We ran r²SCAN+rVV10 on 197Au Mössbauer spectroscopy of Au3TiTe4 [P-43m] and found that its quadrupolar splitting for Au is -0.92 mm/s, its gold electric field gradient (V_zz) is -8.69 ×10²¹ V/m² and its Au-site field-gradient asymmetry parameter is 0.00.
When a neutral Ga monovacancy in Cu3Ga2(SeO3)6 [P21/c] (gallium-rich environment) is calculated with DFT (r2SCAN) (remark: ends as Cu on Ga's site, 4.5 Å from a vacancy of Cu), the energy of formation is 7.23 eV.
When AuSn5Te4 [I4/mmm] is calculated with r²SCAN+rVV10, the gold electric field gradient (V_zz) is -10.2 ×10²¹ V/m², the Au-site field-gradient asymmetry parameter is 0.00, the absolute value of the nuclear quadrupole coupling constant of gold is 135 MHz and the highest nuclear quadrupole resonance frequency of gold is 67.4 MHz.
When Bi3AsS3 [P21/m] is calculated with HSE06 with spin–orbit coupling, the intrinsic thermopower along the most conductive direction at 900 K is -2 uV/K.